Simulation summary

Crystal, Case, Theory, Remark, E_seg relative to a substitutional site in bulk Cu (negative if bound) [eV]
Zr at the Σ11 (332)[1-10] symmetric tilt grain boundary in fcc Cu, "substituting for Cu 1.1 Å from the boundary plane, one solute atom per 1.20 nm²", r²SCAN, this method missed its lab check, -0.71